With LAK on r2SCAN geometries, we obtain for a Zn atom (bonded to 3 O; to 4 O without the defect; 2.21 Å from the defect) at an O vacancy (charge 0; the missing O was bonded to 1 In and 3 Zn; nearest metals Zn at 1.7 Å, In at 1.8 Å, Zn at 2.1 Å, Zn at 2.2 Å and Zn at 3.2 Å) in non-crystalline In-Zn oxide of metal composition In:Zn = 1:5 (remark: such values missed their lab check; a learned potential made the glass; includes a lasting rearrangement of the glass) a ⁶⁷Zn quadrupolar coupling constant C_Q of 34.7 MHz.
Calculations on a Zn atom (bonded to 4 O at 1.89 to 2.10 Å) in amorphous In-Zn oxide (In:Zn = 1:3) (defect-free, quenched sample 6) with LAK on r2SCAN geometries (remark: such values missed their lab check; a learned potential made the glass) yield a ⁶⁷Zn quadrupolar coupling constant C_Q of -28.0 MHz.